Formula & System & Method & Result \\
\hline
monoclinic (P21/c) ZrO2 with V on 12.5% of the cation sites and compensating vacancies on 3.12% of the cation sites & stress-free, one quasi-random Zr27V4O64 cell & r2SCAN+rVV10 & ρ 5.507 g/cm^3; effective polar phonon wavenumber 339 1/cm \\
gaseous InMe(OH)2⁻ & doublet, anion of: dihydroxo(methyl)indium & ωB97X-D3(BJ) & minimum Hirshfeld spin population ρ$_s$ of an individual OH ligand 0.07; highest Hirshfeld spin population ρ$_{spin}$ on a single OH ligand 0.08 \\